Calculated properties

Within r²SCAN+rVV10, butanal adsorbed on Mo(110), with half a layer of O in threefold hollows (2×1) (coverage 0.89 × 10¹⁴ cm⁻², molecular state) (remark: not checked against measurements) is found to have an adsorbate binding energy Eb (more negative = stronger binding) of -1.69 eV.
HCOOH over W(110) half covered by a (2×1) O adlayer in threefold hollows (coverage 0.88 × 10¹⁴ cm⁻², molecular state) was studied in rev-vdW-DF2 (remark: not checked against measurements; at best metastable, as a reacted form is lower in r2SCAN+rVV10), where its adsorbate binding energy Eb (more negative = stronger binding) equals -1.06 eV.
ZrCl₄ on OH/H-terminated Si(100)-(2×1), one of each per dimer, with the OH groups all on one side of the dimer row (coverage 0.85 × 10¹⁴ cm⁻², molecular state) was studied in RPBE-D3//r²SCAN+rVV10 (remark: not checked against measurements), where its adsorbate binding energy Eb (more negative = stronger binding) equals -0.88 eV.
Within RPBE-D3//r²SCAN+rVV10, CO₂ on the silanol-free α-quartz SiO₂(0001) surface terminated by Si–O–Si bridges (coverage 0.70 × 10¹⁴ cm⁻², molecular state) (remark: not checked against measurements) is found to have an adsorbate binding energy Eb (more negative = stronger binding) of -0.19 eV.
Al(CH3CH(CH2)CH3)Cl2 adsorbed on Al-terminated Al3Ti(110) was studied in rev-vdW-DF2 (remark: this method missed its lab check), where its adsorption energy ΔE_ads (exothermic negative) equals -1.92 eV and its formation energy referenced to solid Al and gas-phase CH₄, HCl and H₂ equals -1.53 eV.
Within rev-vdW-DF2//r²SCAN+rVV10, NO adsorbed on bare α-Al2O3(0001) (coverage 0.73 per nm², intact) (remark: not checked against measurements) is found to have an adsorbate binding energy Eb (more negative = stronger binding) of -0.62 eV.
NMe3 adsorbed on bare CoSi2(111), ending in a Si-Co-Si trilayer (coverage 0.91 × 10¹⁴ cm⁻², molecular state) was studied in vdW-DF2 (remark: not checked against measurements), where its adsorbate binding energy Eb (more negative = stronger binding) equals -0.79 eV.
C₂H₆ on clean Ge(100)-p(2×2) with buckled dimers (coverage 0.78 × 10¹⁴ cm⁻², molecular state) was studied in r²SCAN+rVV10 (remark: this method missed its lab check), where its adsorbate binding energy Eb (more negative = stronger binding) equals -0.28 eV.
Within HSE06-D3//r²SCAN+rVV10, pyridine adsorbed on bare monoclinic HfO2(-111) (coverage 0.76 × 10¹⁴ cm⁻², molecular state) is found to have an adsorbate binding energy Eb (more negative = stronger binding) of -1.56 eV.
Within rev-vdW-DF2//r²SCAN+rVV10, InMe3 adsorbed on hydroxylated bixbyite In2O3(111), with 3.4 bridging OH per nm² (coverage 0.56 × 10¹⁴ cm⁻², molecular state) (remark: not checked against measurements; at best metastable, as a reacted form is lower in r2SCAN+rVV10) is found to have an adsorbate binding energy Eb (more negative = stronger binding) of -1.17 eV.
Within rev-vdW-DF2//r²SCAN+rVV10, iPrOH adsorbed on β-Si3N4(0001) with 6.0 NH2 and 6.0 NH per nm² (coverage 0.67 × 10¹⁴ cm⁻², molecular state) (remark: not checked against measurements) is found to have an adsorbate binding energy Eb (more negative = stronger binding) of -0.54 eV.
MoOBr₂ adspecies on the Si termination of Mo₃Si(110) was studied in RPBE//rev-vdW-DF2 (remark: the same calculation in rev-vdW-DF2 missed its lab check), where its adsorption energy ΔE_ads (exothermic negative) equals -2.37 eV and its formation energy referenced to solid Mo and gas-phase HBr, H₂O and H₂ equals -1.96 eV.
Within optB88-vdW//rev-vdW-DF2, N2O adsorbed on Ru(0001) precovered with 1.3 hfac per nm² (1.59 nm² cell, hfac: hexafluoroacetylacetonate) (remark: the same calculation in rev-vdW-DF2 missed its lab check on clean surfaces) is found to have an adsorption energy ΔE_ads (exothermic negative) of -1.18 eV.
Within rev-vdW-DF2//r²SCAN+rVV10, atomic O adsorbed on bare anatase TiO2(101) (coverage of 0.86 nm⁻²) (remark: not checked against measurements) is found to have an adsorbate binding energy Eb (more negative = stronger binding) of -2.46 eV and a ΔE_ads relative to ½ O₂(g) of 0.62 eV.
acetylacetone (enol) adsorbed on Co(0001), with a full layer of H in fcc hollows (coverage 1.19 × 10¹⁴ cm⁻², molecular state) was studied in vdW-DF2 (remark: not checked against measurements), where its adsorbate binding energy Eb (more negative = stronger binding) equals -0.53 eV.
Within r²SCAN+rVV10 in VASP, the CF₂/β-Ga₂O₃(010) adsorption system, bare surface (coverage 0.73 × 10¹⁴ cm⁻², molecular state) (remark: not checked against measurements; the surface is metastable, as it has a lower form; at best metastable, as a reacted form is lower in r2SCAN+rVV10; a bond of the surface opens) is found to have an adsorbate binding energy Eb (more negative = stronger binding) of -2.72 eV.
Within RPBE//rev-vdW-DF2, Al(N(CH3)2)2(Me-amd) adsorbed on Al-terminated θ-CuAl2(001) (Me-amd: N,N'-dimethylacetamidinate) (remark: the same calculation in rev-vdW-DF2 missed its lab check) is found to have an adsorption energy ΔE_ads (exothermic negative) of -0.07 eV and a formation energy referenced to solid Al and gas-phase CH₄, NH₃ and H₂ of 8.65 eV.
Within rev-vdW-DF2, the ZrCl₄/RuAl(110) adsorption system with a bare substrate (coverage 1.00 × 10¹⁴ cm⁻², molecular state) (remark: the same calculation in r2SCAN+rVV10 missed its lab check) is found to have an adsorbate binding energy Eb (more negative = stronger binding) of -2.59 eV.
Within r²SCAN+rVV10//rev-vdW-DF2, ZnF₂/Ir(111) (remark: the same calculation in rev-vdW-DF2 missed its lab check) is found to have an adsorption energy ΔE_ads (exothermic negative) of -1.75 eV and a reaction energy of formation from solid zinc, gaseous HF and gaseous H₂ of -1.17 eV.
Within ωB97M-V//r²SCAN+rVV10, AlEt3 adsorbed on 4H-SiC(0001), with one H on each top Si atom (coverage 1.02 × 10¹⁴ cm⁻², molecular state) (remark: not checked against measurements; counts from the monomer, though the vapour can be largely dimers) is found to have an adsorbate binding energy Eb (more negative = stronger binding) of -0.72 eV.
N,N'-diisopropylformamidine adsorbed on bare Cu(111) (coverage 0.67 × 10¹⁴ cm⁻², molecular state) was studied in vdW-DF2 (remark: the same calculation in r2SCAN+rVV10 missed its lab check), where its adsorbate binding energy Eb (more negative = stronger binding) equals -0.92 eV.
Within optB88-vdW//rev-vdW-DF2, SiHBr₃ adspecies on the Si termination of C54 TiSi₂(111) (remark: the same calculation in rev-vdW-DF2 missed its lab check; some starts fell apart, so it may be short-lived) is found to have an adsorption energy ΔE_ads (exothermic negative) of -0.58 eV and a formation energy taking HBr(g), SiH₄(g) and H₂(g) as reference states of -2.94 eV.
Within vdW-DF2, tricarbonyl(1,3-cyclohexadiene)ruthenium adsorbed on TiN(111), with a full layer of O in the places of the next N (coverage 1.08 × 10¹⁴ cm⁻², molecular state) (remark: not checked against measurements; an idealized termination) is found to have an adsorbate binding energy Eb (more negative = stronger binding) of -0.57 eV.
Within r²SCAN+rVV10, CO2 adsorbed on bare monoclinic ZrO2(-111) (coverage 0.75 per nm², intact) is found to have an adsorbate binding energy Eb (more negative = stronger binding) of -1.39 eV.